Calculated properties

DFT-r2SCAN gives the (1 1 1) surface plane of Cu7 Ir1 Pd12 Pt12 in P4/mmm an adsorption energy of H2O calculated with the r²SCAN functional of -0.76 eV, an adsorption energy of NH3 calculated with the r²SCAN functional of -1.57 eV and an adsorption energy of H2O relative to that of NH3 at the r²SCAN level of 0.81 eV.

DFT-r2SCAN gives the (3 0 1) surface plane of Co8 Re1 in I4/mmm (slab: large) an adsorption energy of H2O calculated with the r²SCAN functional of -0.68 eV, an adsorption energy of NH3 calculated with the r²SCAN functional of -1.21 eV and an adsorption energy of H2O relative to that of NH3 at the r²SCAN level of 0.53 eV.

DFT-r2SCAN predicts that tetragonal W5Si3 (slab: large) has an adsorption energy of H2O calculated with the r²SCAN functional of -0.95 eV.

DFT-r2SCAN gives the (0 0 1) surface plane of Ag5 Mg2 Pt13 in C2/m (slab: large) an adsorption energy of H2O calculated with the r²SCAN functional of -0.34 eV and an adsorption energy of NH3 calculated with the r²SCAN functional of -0.95 eV.

DFT-r2SCAN predicts that Cu15Sb4BTe20 in I-4 (slab: large) has an adsorption energy of H2O calculated with the r²SCAN functional of -0.36 eV, an adsorption energy of NH3 calculated with the r²SCAN functional of -1.31 eV and an adsorption energy of H2O relative to that of NH3 at the r²SCAN level of 0.96 eV.

DFT-r2SCAN predicts that the (0 0 1) surface plane of Co1 Ir1 in Pmma (slab: large) has an adsorption energy of H2O calculated with the r²SCAN functional of -0.69 eV, an adsorption energy of NH3 calculated with the r²SCAN functional of -1.12 eV and an adsorption energy of H2O relative to that of NH3 at the r²SCAN level of 0.43 eV.

DFT-r2SCAN gives the (010) surface of NaHf5Ti2Si7Te7 in C2/c an adsorption energy of H2O calculated with the r²SCAN functional of -0.69 eV.

DFT-r2SCAN gives Ag1 Rh5 Sn2 in C2/m an adsorption energy of H2O calculated with the r²SCAN functional of -0.47 eV, an adsorption energy of NH3 calculated with the r²SCAN functional of -0.85 eV and an adsorption energy of H2O relative to that of NH3 at the r²SCAN level of 0.38 eV.

DFT-r2SCAN predicts that the (1 0 1) surface plane of Mo1 Pt2 in Immm (slab: large) has an adsorption energy of H2O calculated with the r²SCAN functional of -0.93 eV, an adsorption energy of NH3 calculated with the r²SCAN functional of -1.35 eV and an adsorption energy of H2O relative to that of NH3 at the r²SCAN level of 0.41 eV.

DFT-r2SCAN predicts that the (0001) surface plane of C2 Mo2 N1 Rh2 Ti2 in P63mc (slab: large) has an adsorption energy of H2O calculated with the r²SCAN functional of -0.45 eV, an adsorption energy of NH3 calculated with the r²SCAN functional of -0.83 eV and an adsorption energy of H2O relative to that of NH3 at the r²SCAN level of 0.38 eV.

DFT-r2SCAN predicts that the (01-11) surface of CoNi2 in P-3m1 (slab: large) has an adsorption energy of H2O calculated with the r²SCAN functional of -0.43 eV, an adsorption energy of NH3 calculated with the r²SCAN functional of -0.82 eV and an adsorption energy of H2O relative to that of NH3 at the r²SCAN level of 0.39 eV.

DFT-r2SCAN predicts that the (101) surface of CoRuSiP in Pmn21 (slab: large) has an adsorption energy of H2O calculated with the r²SCAN functional of -0.56 eV, an adsorption energy of NH3 calculated with the r²SCAN functional of -1.02 eV and an adsorption energy of H2O relative to that of NH3 at the r²SCAN level of 0.46 eV.

DFT-r2SCAN gives the (1 1 1) surface plane of Al2 B6 Ir8 Ni13 in Fm-3m (slab: large) an adsorption energy of H2O calculated with the r²SCAN functional of -0.79 eV.

DFT-r2SCAN predicts that the (210) surface of CoIrSi in Pnma (slab: large) has an adsorption energy of H2O calculated with the r²SCAN functional of -0.65 eV, an adsorption energy of NH3 calculated with the r²SCAN functional of -1.03 eV and an adsorption energy of H2O relative to that of NH3 at the r²SCAN level of 0.39 eV.

DFT-r2SCAN predicts that the (1 0 0) surface plane of Co3 Ir1 Ni2 in Amm2 (slab: large) has an adsorption energy of H2O calculated with the r²SCAN functional of -0.49 eV.

DFT-r2SCAN gives the (100) surface of Mo in Im-3m (slab: large) an adsorption energy of H2O calculated with the r²SCAN functional of -0.77 eV, an adsorption energy of NH3 calculated with the r²SCAN functional of -1.05 eV and an adsorption energy of H2O relative to that of NH3 at the r²SCAN level of 0.29 eV.

DFT-r2SCAN predicts that the (110) surface of MnCo3B2 in Fmm2 (slab: large) has an adsorption energy of H2O calculated with the r²SCAN functional of -0.77 eV, an adsorption energy of NH3 calculated with the r²SCAN functional of -1.05 eV and an adsorption energy of H2O relative to that of NH3 at the r²SCAN level of 0.28 eV.

DFT-r2SCAN predicts that the (0 1 0) surface plane of Ni2 Sn3 Y3 in Cmcm has an adsorption energy of H2O calculated with the r²SCAN functional of -0.99 eV, an adsorption energy of NH3 calculated with the r²SCAN functional of -1.09 eV and an adsorption energy of H2O relative to that of NH3 at the r²SCAN level of 0.11 eV.

DFT-r2SCAN predicts that the (2 1 0) surface plane of B1 Co16 P8 Si7 in P1 (slab: large) has an adsorption energy of H2O calculated with the r²SCAN functional of -0.71 eV, an adsorption energy of NH3 calculated with the r²SCAN functional of -1.32 eV and an adsorption energy of H2O relative to that of NH3 at the r²SCAN level of 0.61 eV.

DFT-r2SCAN predicts that the (210) surface of TiCuSi in Pnma (slab: large) has an adsorption energy of H2O calculated with the r²SCAN functional of -1.04 eV, an adsorption energy of NH3 calculated with the r²SCAN functional of -1.31 eV and an adsorption energy of H2O relative to that of NH3 at the r²SCAN level of 0.27 eV.

DFT-r2SCAN predicts that the (0001) surface of Rh2Ti2V2N3 in P-3m1 (slab: large) has an adsorption energy of H2O calculated with the r²SCAN functional of -0.39 eV, an adsorption energy of NH3 calculated with the r²SCAN functional of -0.70 eV and an adsorption energy of H2O relative to that of NH3 at the r²SCAN level of 0.31 eV.

DFT-r2SCAN gives Cu2 In3 in P-3m1 an adsorption energy of H2O calculated with the r²SCAN functional of -0.41 eV and an adsorption energy of H2O relative to that of NH3 at the r²SCAN level of 0.24 eV.

DFT-r2SCAN predicts that the (121) surface of Mo2C in Pbcn (slab: large) has an adsorption energy of H2O calculated with the r²SCAN functional of -1.14 eV, an adsorption energy of NH3 calculated with the r²SCAN functional of -1.62 eV and an adsorption energy of H2O relative to that of NH3 at the r²SCAN level of 0.48 eV.

DFT-r2SCAN predicts that the (0 1 2) surface plane of B4 Co3 Ir1 in Pm (slab: large) has an adsorption energy of H2O calculated with the r²SCAN functional of -0.60 eV, an adsorption energy of NH3 calculated with the r²SCAN functional of -1.13 eV and an adsorption energy of H2O relative to that of NH3 at the r²SCAN level of 0.53 eV.